1. x = 1.75 composition of a-SiOₓ modeled by Si₄₀O₇₀, one triplet O2 molecule, at one cell's bottleneck, in a ring of 7 Si and 6 O atoms, centred 2.34 Å from the nearest atom of the undisturbed glass, closest contact O to O 2.63 Å: r2SCAN+rVV10 (remark: the glass is a bond-switching model; the search can miss sites where the gas takes an electron or reacts) length of the activated jump 4.9 Å, maximum net displacement of a glass atom in the jump over the barrier 0.1 Å, energy barrier for that single jump from its higher-energy side at coarser settings 0.41 eV, single-hop migration barrier from the deeper site (coarser settings) 0.43 eV
2. amorphous In₂O₃ network, one H2 molecule, at one cell's bottleneck, in a ring of 4 In and 4 O atoms, centred 1.74 Å from the nearest atom of the undisturbed glass, closest contact H to O 1.67 Å: r2SCAN+rVV10 (remark: a learned potential made the glass; bonds of the glass change; for the intact gas, which may also react with the glass) length of the activated jump 3.1 Å, maximum net displacement of a glass atom in the jump over the barrier 0.6 Å, energy barrier for that single jump from its higher-energy side at coarser settings 0.77 eV, single-hop migration barrier from the deeper site (coarser settings) 0.92 eV
3. amorphous TiSi2O6, one H2O molecule, at one cell's bottleneck, in a ring of 4 Ti, 6 Si and 10 O atoms, centred 2.05 Å from the nearest atom of the undisturbed glass, closest contact H to O 1.82 Å: r2SCAN+rVV10 (remark: a learned potential made the glass; a lower path may be missing) length of the activated jump 1.5 Å, maximum net displacement of a glass atom in the jump over the barrier 0.6 Å, energy barrier for that single jump from its higher-energy side at coarser settings 0.03 eV, single-hop migration barrier from the deeper site (coarser settings) 0.42 eV